Q: What does r2SCAN give for Pd in Fm-3m?
A: The intrinsic resistivity at 300 K is 9.5 μΩ-cm.
Experimentally, it has a resistivity of 10.73 μΩ cm (polycrystal, 298 K).

Task: estimate the PBEsol result for HfNbMo2N4 in P2/m.
Answer: intrinsic resistivity at 300 K 28.7 μΩ-cm

Q: What does r2SCAN give for SrZn2GaSi in I4mm?
A: The intrinsic resistivity at 300 K is 16.0 μΩ-cm.

Q: What does r2SCAN give for Zr4NiSi in I422?
A: The intrinsic resistivity at 300 K is 99.6 μΩ-cm.